Simulation summary

DFT-PBEsol run on Au5KCs4 (space group P4/mmm), (1 1 0)-oriented surface, film 8.8 angstroms in thickness finished: EA = 2.74 eV
HISS run on KBr3 (space group R-3m), (10-10) surface, 10.7 Å film finished: EA = 3.78 eV
DFT-r2SCAN run on SnGaBa2As (space group P2_1/m), (1 0 0)-oriented surface, film 7.5 angstroms in thickness finished: EA = 2.89 eV
r2SCAN+D3(BJ) run on Mn2CoO6 (space group P-31m), sheet, 1 layer finished: EA = 7.62 eV
DFT (LDA) run on Ti3Pt2NiGe3 (space group P3m1), (11-20) surface, 4.1 Å film finished: EA = 4.16 eV
DFT (LDA) run on Zr2HfS6 (space group R-3), nanosheet, number of layers: 1 finished: EA = 5.49 eV
rev-vdW-DF2 run on Zr3HfS8 (space group R-3m), nanosheet, 3-layer finished: EA = 5.64 eV
HISS+SOC run on In2Ba3As4 (space group C2/m), (1 1 0)-oriented surface, film 12.5 angstroms in thickness finished: EA = 2.69 eV
DFT-r2SCAN run on LuCrO4 (space group I41/amd), (110) surface, 4.9 Å film finished: EA = 5.19 eV
r2SCAN+D4 run on GaZn2NO2 (space group Cmc2_1), (1 0 0)-oriented surface, film 9.6 angstroms in thickness finished: EA = 3.83 eV
HSEsol run on ErSeO3Cl (space group Pnma), (0 1 0)-oriented surface, film 6.9 angstroms in thickness finished: EA = 3.05 eV
optB86b-vdW run on Ni2SeS3, nanosheet finished: EA = 5.27 eV
DFT-r2SCAN run on AuCsSe3 (space group C2/c), (1 0 0)-oriented surface, film 9.1 angstroms in thickness finished: EA = 3.42 eV
DFT-r2SCAN run on CuNbTe2 (space group P2_1/m), (0 1 0)-oriented surface, film 5.7 angstroms in thickness finished: EA = 4.31 eV
rev-vdW-DF2 run on Cu2LiKCl4 (space group I222), (0 0 1)-oriented surface, film 16.0 angstroms in thickness (remark: doubtful: the result may owe much to the strain of another method's geometry) finished: EA = 3.31 eV
DFT-PBEsol run on Ga2In3AsSb4 (space group Imm2), (1 0 0)-oriented surface, film 4.4 angstroms in thickness finished: EA = 4.00 eV
PBEsol+D3 run on HgPF6Br (space group P1), sheet, 1 layer (remark: doubtful) finished: EA = 7.28 eV
HISS+SOC run on MgBaS2 (space group Pnma), (1 0 0)-oriented surface, film 10.7 angstroms in thickness finished: EA = 3.27 eV
DFT-HSE06 run on Zr2N2O (space group C2/m), (010) surface, 8.5 Å film finished: EA = 2.65 eV
r2SCAN+D3(BJ) run on digallium pentatelluride (Ga2Te5) (space group C2/m), nanosheet, number of layers: 1 finished: EA = 3.99 eV
DFT-PBEsol run on Cs2ReFBr5 (space group I4mm), (100) surface, 14.9 Å film (remark: not the ground state) finished: EA = 4.67 eV
HSE06+D3(BJ) run on TiSn2Pt2Se10 (space group C2/m), sheet, 1 layer finished: EA = 5.21 eV
r2SCAN+D3(BJ)-ATM run on scandium thiophosphate (ScPS4), nanosheet finished: EA = 4.52 eV
SCAN run on Ga4TeS3 (space group Cm), sheet, 2 layers (remark: doubtful) finished: EA = 3.58 eV